Calculated properties

According to rev-vdW-DF2, an ordered monolayer of the alkyne C14H26 (R-C≡CH → RCC* + ½ H2, R = dodecyl) on bare Cu(100) (5.26 molecules per nm², 2 per cell) (remark: not checked against measurements) has an energy of reaction per attached molecule starting from the unfunctionalised substrate and the gas (negative if downhill) of -1.97 eV, an area-normalized reaction energy with respect to the uncoated substrate and the vapor (negative values favorable) of -10.3 eV/nm² and a work function Φ of the uncoated substrate of 4.81 eV.
At the r2SCAN+rVV10 on rev-vdW-DF2 geometries level, an ordered monolayer of the phosphonic acid C6H7O3P (R-PO(OH)2 → RPO3* + H2, R = phenyl) on bare TiN(100) (3.74 molecules per nm², 1 per cell) (remark: not checked against measurements) shows an energy of reaction per attached molecule starting from the unfunctionalised substrate and the gas (negative if downhill) of -3.39 eV and a work function Φ of the uncoated substrate of 2.80 eV.
At the BEEF-vdW on rev-vdW-DF2 geometries level, an ordered monolayer of the thiol C6H6S (R-SH → RS* + H*, R = phenyl, H* on a surface anion) on clean α-Al2O3(0001) surface (3.41 × 10¹⁴ molecules/cm², 2 per cell) (remark: not checked against measurements) shows an energy of reaction per attached molecule starting from the unfunctionalised substrate and the gas (negative if downhill) of -1.56 eV.
According to rev-vdW-DF2, an ordered monolayer of the phosphonic acid C12H27O3P (R-PO(OH)2 → RPO3* + H2, R = dodecyl) on pristine W(110) (3.54 × 10¹⁴ molecules/cm², 1 per cell) (remark: not checked against measurements) has an energy of reaction per attached molecule starting from the unfunctionalised substrate and the gas (negative if downhill) of -4.25 eV, an area-normalized reaction energy with respect to the uncoated substrate and the vapor (negative values favorable) of -15.0 eV/nm² and a work function Φ of the uncoated substrate of 5.07 eV.
At the rev-vdW-DF2 level, an ordered monolayer of the thiol C11H22S (R-SH → RS* + H*, R = undec-10-enyl, H* on a surface anion) on bare m-HfO2(-111) surface (2.29 × 10¹⁴ molecules/cm², 1 per cell) (remark: not checked against measurements) shows an energy of reaction per attached molecule starting from the unfunctionalised substrate and the gas (negative if downhill) of -2.38 eV and an area-normalized reaction energy with respect to the uncoated substrate and the vapor (negative values favorable) of -5.5 eV/nm².
At the rev-vdW-DF2 level, an ordered monolayer of the sulfonic acid C12H26O3S (R-SO3H → RSO3* + H*, R = dodecyl, H* on a surface anion) on clean (101) facet of anatase-phase TiO2 (3.45 × 10¹⁴ molecules/cm², 2 per cell) (remark: not checked against measurements) shows an energy of reaction per attached molecule starting from the unfunctionalised substrate and the gas (negative if downhill) of -2.61 eV and an area-normalized reaction energy with respect to the uncoated substrate and the vapor (negative values favorable) of -9.0 eV/nm².
According to r2SCAN+rVV10 on rev-vdW-DF2 geometries, an ordered monolayer of the phosphonic acid C10H6F17O3P (R-PO(OH)2 → RPO3H* + ½ H2, R = 1H,1H,2H,2H-perfluorodecyl) on pristine Au(111) (2.29 × 10¹⁴ molecules/cm², 1 per cell) (remark: not checked against measurements; without the herringbone reconstruction) has an energy of reaction per attached molecule starting from the unfunctionalised substrate and the gas (negative if downhill) of -1.29 eV and a work function Φ of the uncoated substrate of 5.29 eV.
At the BEEF-vdW on rev-vdW-DF2 geometries level, an ordered monolayer of the thiol C10H5F17S (R-SH → RS* + H*, R = 1H,1H,2H,2H-perfluorodecyl, H* on a surface anion) on bare m-ZrO2(-111) surface (2.25 × 10¹⁴ molecules/cm², 1 per cell) (remark: not checked against measurements) shows an energy of reaction per attached molecule starting from the unfunctionalised substrate and the gas (negative if downhill) of -1.70 eV.
At the optB88-vdW on rev-vdW-DF2 geometries level, an ordered monolayer of the phosphonic acid C12H24F3O3P (R-PO(OH)2 → RPO3H* + ½ H2, R = 12,12,12-trifluorododecyl) on pristine Mo(110) (3.58 × 10¹⁴ molecules/cm², 1 per cell) (remark: not checked against measurements) shows an energy of reaction per attached molecule starting from the unfunctionalised substrate and the gas (negative if downhill) of -4.21 eV.
According to r2SCAN+rVV10 on rev-vdW-DF2 geometries, an ordered monolayer of the phosphonic acid C12H11O3P (R-PO(OH)2 → RPO3H* + ½ H2, R = biphenyl-4-yl) on bare Ru(0001) (3.17 molecules per nm², 1 per cell) (remark: not checked against measurements) has an energy of reaction per attached molecule starting from the unfunctionalised substrate and the gas (negative if downhill) of -2.81 eV and a work function Φ of the uncoated substrate of 5.17 eV.
At the rev-vdW-DF2 level, an ordered monolayer of the phosphonic acid C18H39O3P (R-PO(OH)2 → RPO3H* + H*, R = octadecyl, H* on a surface anion) on bare wurtzite ZnO(10-10) (2.98 molecules per nm², 1 per cell) (remark: not checked against measurements) shows an energy of reaction per attached molecule starting from the unfunctionalised substrate and the gas (negative if downhill) of -4.51 eV and an area-normalized reaction energy with respect to the uncoated substrate and the vapor (negative values favorable) of -13.5 eV/nm².
According to r2SCAN+rVV10 on rev-vdW-DF2 geometries, an ordered monolayer of the phosphonic acid C11H25O3P (R-PO(OH)2 → RPO3H* + H*, R = undecyl, H* on a surface anion) on bare m-WO3(001) surface (1.84 × 10¹⁴ molecules/cm², 1 per cell) (remark: not checked against measurements; protons moved, so the layer isn't quite the equation's product) has an energy of reaction per attached molecule starting from the unfunctionalised substrate and the gas (negative if downhill) of -2.86 eV.
According to r2SCAN+rVV10 on rev-vdW-DF2 geometries, an ordered monolayer of the silanetriol C11H26O3Si (O-H* + R-Si(OH)3 → O-Si(OH)2R* + H2O, R = undecyl) on α-quartz SiO2(0001) with a surface concentration of geminal silanols of 9.7 × 10¹⁴ cm⁻² (4.87 × 10¹⁴ molecules/cm², 1 per cell) (remark: not checked against measurements; the silanes aren't cross-linked; includes a rearrangement of the surface) has an energy of reaction per attached molecule starting from the unfunctionalised substrate and the gas (negative if downhill) of -1.37 eV.
According to r2SCAN+rVV10 on rev-vdW-DF2 geometries, an ordered monolayer of the thiol C11H24S (R-SH → RS* + ½ H2, R = undecyl) on pristine Ag(111) (4.63 × 10¹⁴ molecules/cm², 1 per cell) (remark: not checked against measurements; without the metal adatoms that real thiolates bind) has an energy of reaction per attached molecule starting from the unfunctionalised substrate and the gas (negative if downhill) of -1.73 eV.
According to optB88-vdW on rev-vdW-DF2 geometries, an ordered monolayer of the thiol C8H18S (R-SH → RS* + ½ H2, R = octyl) on pristine Ir(111) (5.24 × 10¹⁴ molecules/cm², 1 per cell) (remark: not checked against measurements; a thicker slab probably binds a little more strongly) has an energy of reaction per attached molecule starting from the unfunctionalised substrate and the gas (negative if downhill) of -2.37 eV.
At the optB88-vdW on rev-vdW-DF2 geometries level, an ordered monolayer of the thiol C4H10S (R-SH → RS* + H*, R = butyl, H* on a surface anion) on bare Cu2O(111) (3.23 molecules per nm², 1 per cell) (remark: not checked against measurements; a non-stoichiometric surface may be more stable; includes a rearrangement of the surface) shows an energy of reaction per attached molecule starting from the unfunctionalised substrate and the gas (negative if downhill) of -2.15 eV.
According to optB88-vdW on rev-vdW-DF2 geometries, an ordered monolayer of the sulfonic acid C8H18O3S (R-SO3H → RSO3* + ½ H2, R = octyl) on pristine Co(0001) (3.81 × 10¹⁴ molecules/cm², 1 per cell) (remark: not checked against measurements) has an energy of reaction per attached molecule starting from the unfunctionalised substrate and the gas (negative if downhill) of -2.23 eV.
According to r2SCAN+rVV10 on rev-vdW-DF2 geometries, an ordered monolayer of the thiol C12H26S (R-SH → RS* + ½ H2, R = dodecyl) on bare Pt(111) (5 molecules per nm², 1 per cell) (remark: not checked against measurements) has an energy of reaction per attached molecule starting from the unfunctionalised substrate and the gas (negative if downhill) of -2.52 eV and a work function Φ of the uncoated substrate of 5.84 eV.
According to optB88-vdW on rev-vdW-DF2 geometries, an ordered monolayer of the alkene C20H40 (Si-H* + R-CH=CH2 → Si-CH2CH2R*, R = octadecyl) on H–Si(111) (one H on each surface Si) (3.13 × 10¹⁴ molecules/cm², 2 per cell) (remark: not checked against measurements) has an energy of reaction per attached molecule starting from the unfunctionalised substrate and the gas (negative if downhill) of -3.41 eV.